First-principles data

The band of the Ge-H stretch of GeH2 bonded to two Si (the lower in wavenumber of 2 such; one mode per cell) at the reacting site before the step Cl* + H* → HCl(g) (with one atom from each of two neighbouring top atoms that aren't dimerised (SiH-Cl and GeH-H); each site atom also has an outer H) on otherwise H-terminated Si(001)-2×1 (2.4 nm² cell) was studied in rev-vdW-DF2 (remark: not checked against measurements), where its infrared intensity (per cell, field normal to the surface) equals 4.9 km/mol.
The band of the O-H stretch of OH bonded to Si (2 modes per cell) at the reacting site before the step O-H* + SiMe3Cl → O-SiMe2Cl* + CH4 on amorphous SiO2 with 4.1 OH per nm² (1.5 nm² cell) was studied in r2SCAN+rVV10 (remark: not checked against measurements; one small patch, and a learned potential made the glass), where its infrared intensity (per cell, field normal to the surface) equals 65 km/mol.